Calculated properties

- Ti64Y21Si15 glass: r2SCAN (remark: a learned potential made the glass) density 4.493 g/cm³, mean coordination 11.8, mean bond length 3.015 Å, formation energy -0.114 eV/atom
- amorphous Ge35Sb15Te50: r2SCAN+rVV10 (remark: a learned potential made the glass) density 5.632 g/cm³, Young's modulus 25.6 GPa, mean coordination 2.90, mean bond length 2.757 Å, formation energy 0.0553 eV/atom
- amorphous Ge13S50Se37: r2SCAN with HSE06's shift (remark: a learned potential made the glass) refractive index at 1550 nm 2.253
- amorphous Ge20As5Se45Te30: r2SCAN with HSE06's shift (remark: a learned potential made the glass; this method failed a lab check: Tauc gap, between like materials) computed Tauc gap 1.14 eV